First-principles data

HfO2(-111) (monoclinic, hydroxylated, 2.3 terminal OH nm⁻² + 2.3 bridging OH nm⁻²), surface Hf atom (bonded to 5 O, and to O of the adsorbate; 1.5 Å below the adsorbate-free surface's top heavy atom) beside intact adsorbed butanal, adsorbate coverage of 0.76 per nm² by PBEsol ΔSCF on r²SCAN+rVV10 geometries (remark: its lab check passed, but had no case like this; its calibration, in a metal, may not carry over; a bond of the surface opens; less sure for a transition metal in a compound) -> BE(Hf 4f7/2) relative to E_vac of the surface prior to adsorption (single-line experimental calibration) 20.83 eV
amorphous SiO2 with 4.1 OH per nm², Hf atom (in C11H24HfN3; bonded to 3 N and 5 C, and to O of the surface) of reacted HfCp(NMe2)3 (turned into C11H24HfN3 (with H from the slab, on O)), coverage 0.69 per nm² by PBEsol ΔSCF on r²SCAN+rVV10 geometries (remark: its lab check passed, but had no case like this; one small patch, and a learned potential made the glass; the surface is metastable, as it has a lower form; its calibration, in a metal, may not carry over; other products may be lower; less sure for a transition metal in a compound) -> BE(Hf 4f7/2) relative to E_vac of the surface prior to adsorption (single-line experimental calibration) 20.86 eV